Simulation summary

r2SCAN+rVV10 gives adsorbed TaCl₅ on 4H-SiC(0001):OH with every surface Si site bearing one OH (undissociated, 1.02 molecules/nm²) (remark: not checked against measurements; an idealized termination) an adsorption energy (negative if bound) of -0.47 eV.
RPBE on rescaled r2SCAN geometries gives the B interstitial in Ir (Fm3̄m) (in 1 bar B₂H₆ + 1 bar H₂, provided no compound precipitates) (remark: the same calculation in r2SCAN missed its lab check on heats of solution) a log10 of the solubility in B atoms per host atom (100 °C) of -5.2.
r2SCAN+rVV10//rev-vdW-DF2 gives AlO(ads) on Mo(321) (remark: the same calculation in rev-vdW-DF2 missed its lab check) a formation energy (against Al(s), H2O(g) and H2(g)) of -3.39 eV.
r²SCAN gives wurtzite GaN with Mg on 16.7% of the cation sites and Ti on 16.7% of the cation sites ((0001) film at -2% biaxial strain, one quasi-random Ga32Mg8Ti8N48 cell) (remark: not checked against measurements) an electromechanical coupling kt² of 1.2 %.